ScGe2SbSe4S [Cm] / HSE06 (remark: doubtful: the cell and its end members may not have kept one structure) / E_mix (ref. ScGe2SbSe5 and ScGe2SbS5, both Cm): -0.677 meV per atom